Computed values

GGA-PBEsol run on amorphous SiO2 bearing 2.1 O-bound trimethylsilyl (TMS) groups and 2.1 OH per square nanometer, band of the antisymmetric Si-O stretch of OH bonded to Si (one mode per cell), in-plane cell area of 1.5 nm² (remark: such values missed their lab check in r2SCAN+rVV10; one small patch, and a learned potential made the glass) finished: wave number (harmonic) = 1043 cm-1